Formula	Case	Method	Remark	E_ads(H2O) per cell vs. the bare slab (negative = favourable) [eV]
a free-standing (001) film of 8 cation layers cut from polar orthorhombic (Pca21) ZrO2	polar axis c, with 2 H2O taken up on each face and 1 × (H⁺ taken off on the positive face and H⁺ added on the negative face) per 27 Å² cell	r²SCAN on r²SCAN+rVV10 geometries	not checked against measurements; rough, as the bare film leaves this phase	-5.777